## CH2CH2I adsorbed on the Rh(111) surface precovered with 9.9 × 10^14 F atoms/cm², A = 1.01 nm²
rev-vdW-DF2 results
shortest C–Rh bond length between adsorbate and surface: 2.13 Å
shortest I–Rh bond length between adsorbate and surface: 2.68 Å
carbon–hydrogen bond length in the adsorbate: 1.10 Å
carbon–carbon bond length in the adsorbate: 1.49 Å
carbon–iodine bond length in the adsorbate: 2.21 Å